{"compound": "amorphous-phase CaMgSi₂O₆", "system": "reaction Si-O + HF → Si-F + H-O of one molecule with one Si-O bond, attack on Si with 4 O ligands, at one bond of length 1.6 Å selected for a low TS, leaving O attached to 1 Si and 2 Ca at 94° and 134° relative to the bond", "method": "r2SCAN+rVV10", "remark": "barely checked against measurements; a learned potential made the glass; other bonds change too; probably about 0.2 eV too low, to judge by coupled cluster on molecules; the search is unsure in glasses with a metal; includes the molecule's move from another atom, where it may react more easily; the attacked bond doesn't fully break", "activation barrier (from the molecule's lowest state beside the bond) [eV]": 0.59}